Simulation summary

crystal	symmetry	functional	ΔHf [eV/atom]	measured
Ca5SnBr4	I4/m	r2SCAN	-1.44	-
Rb4Re2O9	P1	r²SCAN0	-1.89	-
Rb₃ReO₅	No. 4	r²SCAN0	-1.85	-
TiCu₇	No. 225	r2SCAN	0.09	-
Mg4FeO5	P21/m	r²SCAN+U	-2.66	-
Zn2AuInSn2Te8	P-4	r²SCAN+rVV10	-0.29	-
TlCuO	No. 88	r²SCAN+U	-0.62	-
NaPrCd₂S₄	No. 164	r2SCAN	-1.40	-
Cu₂PtO₃	No. 66	r²SCAN+U	-0.77	-
WRu7	P-6m2	r2SCAN	-0.04	-
alpha-VO(SO₄)	-	r²SCAN+U	-1.91	VO(SO4) (phase not stated): formation enthalpy -312.5 kcal/mol (298 K)
Zr9Ru	P4/m	r2SCAN	-0.09	-
NbSi₂N₄	No. 160	r2SCAN	-1.16	-
Ta₇Sb	No. 210	r2SCAN	-0.12	-
Cs₂LiAs₇	No. 160	r²SCAN+rVV10	-0.39	-
zinc-blende LuN	-	HSE06	-1.58	LuN (NaCl type, Fm-3m): formation enthalpy -72.2 kcal/mol
TlPb₂InSe₄	No. 65	r2SCAN	-0.65	-
Bi₈Te	No. 62	r²SCAN+rVV10	-0.03	-
TaTe	No. 129	r²SCAN+D4	-0.14	-
CsTlZnSiTe₄	No. 43	HSE06	-0.55	-
NaNiO₂	No. 59	r²SCAN+U	-1.35	-
Rb₆MnInO₆	No. 2	r²SCAN+U	-1.61	-
MgCdI4	I-4	r2SCAN	-0.95	-
PbHfSiO5	P-1	r2SCAN	-2.88	-